First-principles data

GaAl3As3Sb [P3m1, #156], -1.2% (0001) biaxial strain
functional: PET-MAD-S 1.6 (machine-learned potential)
lowest zone-center optical phonon frequency (negative if imaginary): 47.59 cm-1

AgCdGaSe3 [Cm, #8]
functional: HSE12
computed bandgap: 1.15 eV